{"compound": "SrPdCuGe2", "space_group": "I-4m2, No. 119", "method": "PET-OMAD-S (machine-learned potential)", "elastic constant C44 [GPa]": 39.75, "Poisson's ratio (Hill average)": 0.303, "longitudinal speed of sound in a polycrystal [km/s]": 4.243, "transverse speed of sound in a polycrystal [km/s]": 2.258, "elastic Debye temperature [K]": 282.8}
{"compound": "Ga2SeS", "space_group": "R3m", "system": "+0.5% uniaxial strain along [1-100]", "method": "r²SCAN+D3(BJ)", "lowest optical phonon at the zone centre (negative if imaginary) [cm⁻¹]": 20.18}
{"compound": "Cs3KPt2H4", "space_group": "P-4m2, No. 115", "method": "r²SCAN+D3(BJ)-ATM", "hole mass (harmonic mean over directions) [m_e]": 4.329}
{"compound": "Mg2AsP7", "space_group": "P1", "system": "+1% biaxial strain in the (001) plane", "method": "hybrid DFT (HSE06)", "remark": "without LO-TO splitting", "highest zone-center phonon [cm-1]": 492}
{"compound": "Ga3PAs2", "space_group": "I-4m2, No. 119", "system": "+1.2% biaxial strain in the (001) plane", "method": "PET-MAD-S 1.6+D3(BJ) (machine-learned potential)", "volume [Å³/atom]": 21.9}
{"compound": "Zn4S2SeTe", "space_group": "Amm2, No. 38", "method": "hybrid DFT (HSE06)", "formation energy [eV/atom]": -0.81}
{"compound": "InAl6P6As", "space_group": "R3m, No. 160", "system": "on the lattice of GaAl6P6As", "method": "revPBE0", "lowest optical phonon at the zone centre (negative if imaginary) [cm⁻¹]": 43.57}
{"compound": "Pb3CdSn2Te6", "space_group": "Amm2, No. 38", "method": "MS-PBEl", "formation energy [eV/atom]": -0.31}